Within DD-PBE0 on HSE06 geometries, the (Ge_Y + N_O) complex in C-type yttrium oxide (charge +3, spin 1/2, on the Y site with 6 O at a mean 2.28 Å, about C1 symmetry, nucleus: Ge with 4 O at 1.85 to 1.94 Å and 1 N at 1.90 Å, part of the defect, 1.9 Å from the atom with the most spin) is found to have a quadrupole coupling eQVzz/h of ⁷³Ge of -11.0 MHz and a net spin on the atom (in its Voronoi cell) of -0.005 electrons.

Within r²SCAN molecular dynamics, one impact of a neutral 35 eV Ar atom on amorphous InGaZnO₄ (bare surface) (incident along the normal, on a line that passes 0.86 Å from O 2.0 Å below the top and 1.02 Å from Zn 2.0 Å below the top, slab at 0 K, depths below the host's highest atom, negative above it) (remark: one trajectory, not a mean; a learned potential made the glass) is found to have a gain in potential energy (at 34.2 fs) of 13.54 eV, a gain in potential energy (at 54.8 fs) of 12.28 eV, a gain in potential energy (at 112 fs) of 21.13 eV, a gain in potential energy (at 144.1 fs) of 19.58 eV, a gain in potential energy (at 174.1 fs) of 18.39 eV and a gain in potential energy (at 232.9 fs) of 16.04 eV.

Within r²SCAN with semicore states, a Ga atom (bonded to 4 O at 1.77 to 1.92 Å) in non-crystalline In-Ga oxide of metal composition In:Ga = 1:2 (defect-free, quenched sample 8) (remark: such values missed their lab check; a learned potential made the glass) is found to have a quadrupole coupling C_Q of ⁷¹Ga of 24.3 MHz.

The point defect K_Cd in wurtzite cadmium selenide (P6₃mc, No. 186) was studied in r²SCAN+rVV10 with HSE06 band edges + a polaron self-interaction correction (remark: this method missed its lab check on levels), where its zero phonon line (electron capture at charge 0) equals 1.06 eV, its relaxation energy (electron capture at charge 0) equals 0.28 eV, its mean phonon energy (electron capture at charge 0) equals 16 meV, its lower bound on the Huang Rhys factor (electron capture at charge 0) equals 17.1, its classical barrier to nonradiative capture (electron capture at charge 0) equals 0.56 eV and its emission width at 300 K (electron capture at charge 0) equals 0.29 eV.

The (Sn_Si + Hᵢ) complex in alpha-quartz silica (net spin 1 μB at charge 0 and 0 μB at charge -1) was studied in DFT (r2SCAN) (remark: it has rearranged away from the named sites; such energies were too low in their lab check), where its vertical emission energy if radiative (electron capture at charge 0) equals 1.27 eV, its vertical photoionization energy (electron release from charge -1) equals 4.41 eV, its vertical emission energy if radiative (hole capture at charge -1) equals 2.20 eV and its vertical photoionization energy (hole release from charge 0) equals 5.34 eV.

Within RPBE//r²SCAN+rVV10, the reaction O-H* + SiH(NMe2)3 → O-SiH(NMe2)2* + HNMe2 (first ligand exchange) on (1̄11) surface of monoclinic HfO₂, hydroxylated with 2.3 terminal and 2.3 bridging OH per nm² (1.31 nm² cell) (remark: not checked against measurements; other bonds change too; the by-product is still bonded) is found to have a reaction energy (from the separated reactants to the adsorbed products, before desorption) of 1.80 eV.

Ge on La's site next to Si on La's site in hexagonal La2O3 (P-3m1) (charge -1, spin 1/2, about C1 symmetry, nucleus: Si with 4 O at 1.62 to 1.68 Å and 1 La at 3.22 Å, part of the defect, 4.25 Å from the atom with the most spin) was studied in r²SCAN on HSE06 geometries (remark: this charge is never the stable one), where its net spin on the atom (in its Voronoi cell) equals 0.002 electrons.

Within r²SCAN-D4/SMD//B3LYP-D4, the aqueous cleavage of the Ge-O bond of Ge(OH)3-OSiH3 (a cluster model of SiGe's oxide) by F⁻ (1 further explicit water, etchant at 1 mol/L, associative path) (remark: this method missed its lab check; with so few waters the barrier may be far off) is found to have a Gibbs energy barrier at 25 °C (largest rise from the reactants or any minimum reached first) of 53.1 kJ/mol and a log10 of the Eyring rate per bond in s⁻¹ (25 °C, 1 mol/L of etchant) of 3.5.

The band of the in-plane vibration of H bonded to three Ru (2 modes per cell) at the reacting site after the step RuCp2 → C10H9Ru* + H* (RuCp2 dissociates at a C-H bond of a ring) on bare (0001)-oriented Ru (1.0 nm² cell) was studied in r²SCAN+rVV10 (remark: such values missed their lab check in r2SCAN+rVV10; the product may have lower forms), where its harmonic wavenumber (intensity-weighted mean) equals 815 cm-1 and its harmonic wavenumber with D in place of H equals 578 cm-1.

The (Mg_C + O_C) complex in cubic diamond (carbon) (charge 0, spin 1, about Cs symmetry, nucleus: C with 4 C at 1.53 to 1.55 Å, 2.32 Å from the atom with the most spin, mean of 2 alike) was studied in PBEsol on HSE06 geometries (remark: the ground state is unsure), where its isotropic ¹³C hyperfine coupling a equals 20.0 MHz, its axial ¹³C hyperfine coupling b (A∥ = a + 2b) equals 2.57 MHz and its net spin on the atom (in its Voronoi cell) equals 0.043 electrons.

Within ωB97M-V/SMD//B3LYP-D4 with no outer waters, aqueous [Sc(HSO4)(H2O)6]²⁺ (capped octahedral, singlet, ligand bound by 1 sulfuryl O, protonated at sulfuryl O; ligand, in any protonation state: sulfate) is found to have a Wiberg bond order from Sc to the ligand's sulfuryl O of 0.47, a lowest Wiberg bond order from Sc to water of 0.28 and a highest Wiberg bond order from Sc to water of 0.38.

Within ωB97M-V/SMD//B3LYP-D4, OH⁻-mediated Ge–Si bond scission in the SiGe model cluster Ge(SiH₃)₂F-SiH₃ in water (3 further explicit waters, etchant at 1 mol/L, associative path) (remark: this method missed its lab check; ωB97M-V's barriers for Ge and SiGe are far above those from measured etch rates) is found to have a continuum solvation part of the Gibbs energy barrier at 25 °C of 20.2 kJ/mol and a zero-point part of the Gibbs energy barrier at 25 °C of -15.1 kJ/mol.

Within ωB97M-V/C-PCM//B3LYP-D4, the hydrolysis of the Si-Si bond in Si(SiH₃)F₂-SiH₃ (a cluster model of silicon) in aqueous solution (4 further explicit waters, in pure water, an alternative to the lowest path found, associative path) (remark: this method missed its lab check) is found to have a Gibbs energy barrier at 25 °C (largest rise from the reactants or any minimum reached first) of 97.1 kJ/mol.

Within ωB97M-V/SMD//B3LYP-D4, the second transition state in the aqueous cleavage of the Si-N bond of Si(NH2)2-NH in the ring Si(NH2)2NH(SiH2NH)3 (a cluster model of silicon nitride) by OH⁻ (3 further explicit waters, etchant at 1 mol/L, associative path; at this point: Si-N breaks and H transfer) is found to have a Si-N Wiberg bond order (bond to the leaving group) of 0.44, an intrinsic atomic orbital charge on the central Si of 1.70 e and an intrinsic atomic orbital charge on the leaving N of -1.04 e.

The (Zn_Al + Zn_Al) complex in AlN (aluminum nitride) (charge 0, spin 1, about Cs symmetry, nucleus: Al with 4 N at 1.87 to 1.90 Å, 4.38 Å from the atom with the most spin, mean of 2 alike) was studied in r²SCAN on HSE06 geometries (remark: sensitive to the k-mesh), where its quadrupole coupling eQVzz/h of ²⁷Al equals 4.47 MHz and its net spin on the atom (in its Voronoi cell) equals -0.003 electrons.

Within DFT (r2SCAN), Pᵢ diffusion in AlTiN₂ (I4₁/amd, No. 141) (at rest P takes a site of N and pushes that atom out, at the highest saddle for diffusion within the (001) plane, P next to 2 N and 1 Al, host Al displaced off the lattice sites) is found to have a shortest P-N distance of 1.71 Å, a shortest P-Al distance of 2.05 Å, a distance of P from the nearest ideal Al site (a vacated one) of 1.15 Å and a length of P's hop of 0.68 Å.

The reaction Ni(PEt3)2* + 2 Cl* → NiCl2(PEt3)2(g) at the added Ni atom (originally bonded to 4 Cl) on NiCl₂ (101̄4) with one NiCl₂ unit added (1.44 nm² cell) was studied in rev-vdW-DF2//r²SCAN+rVV10 (remark: not checked against measurements; another spin state is close in energy), where its desorption energy of the etch product equals 1.76 eV.

Within RPBE + harmonic transition-state theory on rescaled r²SCAN geometries and vibrations, Oᵢ diffusion in TaN (tantalum nitride) (P6̄2m, No. 189) (on the way O takes a site of N and pushes that atom out, in the slowest direction, along [001]) (remark: not checked against measurements; a lower path may have been missed) is found to have a log10 of the diffusivity in m²/s (100 °C) of -65.0, a log10 of the diffusivity in m²/s (400 °C) of -38.4, a log10 of the diffusivity in m²/s (800 °C) of -26.0, an activation energy of diffusion (Arrhenius slope at 400 °C) of 4.43 eV and a log10 of the diffusion prefactor D0 in m²/s (400 °C) of -5.2.

Within BEEF-vdW on rev-vdW-DF2 geometries, an ordered monolayer of the thiol C12H23F3S (R-SH → RS* + H*, R = 12,12,12-trifluorododecyl, H* on a surface anion) on clean rutile SnO₂(110) (remark: not checked against measurements; sensitive to the slab's thickness; a small difference, which magnifies errors) is found to have a reaction energy per added molecule (on going from 2.33 to 3.11 per nm², negative if favourable) of -1.3 eV and a reaction energy per added molecule (on going from 3.11 to 4.66 per nm², negative if favourable) of -0.1 eV.

Within HSE06-D3(BJ)//r²SCAN+rVV10, the etch step (*Ge)GeF3 + *Ge-F → *Ge + *Ge + GeF4(g) (GeF4 leaving, with a neighbour's F; once the site has reacted with 2 F2) on F-terminated Ge(110) (one F per surface Ge atom) (1.36 nm² cell) (remark: not checked against measurements; the atom is taken from another neighbour than the equation's) is found to have a reaction energy (to the separated products, at the best site found) of 0.09 eV.

Within ωB97M-V/C-PCM//B3LYP-D4, the aqueous H₂O + Sn(OH)₃(OSnF₂(OH)) reaction that gives SnF₂(OH)₂ + Sn(OH)₄ (undissociated molecules at 1 mol/L in pure water, no explicit solvent) (remark: checked against only a few measurements) is found to have a Gibbs energy of reaction at 25 °C of -11.8 kJ/mol.

Within rev-vdW-DF2, an ordered monolayer of the alcohol C4H10O (R-OH → RO* + H*, R = butyl, H* on a surface anion) on clean rutile GeO₂(110) (2.8 molecules per nm², 1 per cell) (remark: sensitive to the slab's thickness) is found to have a number of gauche bonds in the tails of 0 per cell, a mean number of bonds to the surface of 1 per molecule and a bond length from the molecule's O to the surface's Ge of 1.86 Å.

the reaction Si2H6* → 2 SiH3* on Ni/Si-terminated NiSi(111) precovered with 1.7 CH2CHCH2 per nm² (1.16 nm² cell) was studied in optB88-vdW//rev-vdW-DF2 (remark: the same calculation in rev-vdW-DF2 missed its lab check on clean surfaces' barriers; the saddle has no imaginary mode on a rigid slab; the surface itself rearranges; an earlier saddle may be higher; it binds differently on the clean surface), where its energy of the transition state less that on the clean surface, both relative to the gas equals -0.63 eV.

a shorted capacitor of polar (Pca21) Hf0.5Zr0.5O2 (001) between W(110) electrodes (8 cation planes thick, ordered alloy, bcc W strained to fit the film, abrupt single-domain model, polarization counted from cubic fluorite, with Hf in place of all the outermost cations at its top interface, polarized toward the top interface) was studied in r²SCAN+rVV10 (remark: not checked against measurements), where its shift of the top interface's electron barrier from the stoichiometric interface's equals -0.05 eV.